First-principles data

Task: estimate the DFT-r2SCAN result for Mo substituting for Si at the Lomer dislocation in Si (Fd-3m, cubic) (Burgers vector 1/2⟨110⟩, line along ⟨110⟩, glide plane (001), core structure: 5/7 ring, one defect per 15.4 Å of line) (remark: the crystal between the cell's cores is strongly sheared).
Answer: distance between molybdenum and its closest atom in the bulk, charge 0 2.45 angstrom, Löwdin partial charge of Mo in the bulk for the 0 charge state 0.42 e, Hirshfeld magnetic moment of Mo in the bulk in charge state 0 1.62 Bohr magnetons and V_rel in bulk (charge state 0) 5.9 Å³